Simulation summary

| Formula | Case | Functional | Remark | Result |
|---|---|---|---|---|
| Mo((CH₃)₃CN)2(N(CH₃)₂)2* dissociating to Mo((CH₃)₃CN)2(CH₃NCH₂)(N(CH₃)₂)* + H* on Mo(110) with θ(Al) = 14.3 nm⁻² | 1.75 nm² cell | rev-vdW-DF2 | this method missed its lab check on clean surfaces' barriers | activation energy from the adsorbed reactant 1.16 eV; transition-state energy relative to the gas-phase reactant -0.92 eV; transition-state energy relative to that on the clean surface, both referenced to the gas phase 3.35 eV |
| amorphous InGaO_x (In/Ga = 2/1) | O atom (bonded to 1 In and 2 Ga at 1.82 to 2.20 Å), defect-free, quenched sample 7 | r²SCAN | such values missed their lab check; a learned potential made the glass | C_Q(¹⁷O) 4.82 MHz; electric field gradient asymmetry parameter 0.70 |